First-principles data

r2SCAN on HSE06 geometries run on diamond (carbon), Pd_C defect, charge +1, spin 1/2, about C3v symmetry, nucleus: C with 3 C at 1.48 to 1.51 Å and 1 Pd at 1.85 Å, 3.11 Å from the atom with the most spin, mean of 3 alike (remark: in a test radical the isotropic part was over 25% off the all-electron value) finished: isotropic HFCC for ¹³C = 4.88 MHz, anisotropic ¹³C HFC A_aniso (A∥ = A_iso + 2A_aniso) = 3.70 MHz
r2SCAN on HSE06 geometries run on 3C-silicon carbide, Mo_Si defect, 3C polytype, charge +1, spin 1/2, about D2d symmetry, nucleus: C with 3 Si at 1.89 to 1.91 Å and 1 Mo at 1.98 Å, 1.98 Å from the atom with the most spin, mean of 4 alike (remark: in a test radical the isotropic part was over 25% off the all-electron value) finished: isotropic HFCC for ¹³C = -11.2 MHz, anisotropic ¹³C HFC A_aniso (A∥ = A_iso + 2A_aniso) = 1.77 MHz